We ran DFT (PBEsol) on ordered Zr2AuZn0.75Hg0.25 in Immm, orthorhombic and found that its mean Hg–neighbor distance (12 nearest neighbors) is 3.008 Å. We ran DFT (r2SCAN) on V2Zn3HgGa2 in Fmmm and found that its mean Hg–neighbor distance (12 nearest neighbors) is 2.753 Å.